Simulation summary

We ran r2SCAN on the 12 non-hydroxyl O atoms (those within 4 Å of the defect) at interstitial H (charge -1; as a hydroxyl; nearest metals Zn at 2.6 Å, Ga at 2.7 Å, In at 2.7 Å, In at 2.7 Å and Zn at 3.1 Å) in amorphous InGaZnO_x (In/Ga/Zn molar ratio 2/1/1) (remark: not checked against measurements; a learned potential made the glass; it may ionize in a larger cell; metals trap two of the electrons, and in HSE06 such forms are almost never as stable as charge +1; without the cell's charged background, about 0.2 eV higher per unit of positive charge) and found that its mean initial-state O 1s binding-energy shift (relative to the same atoms without the defect) is 0.01 eV.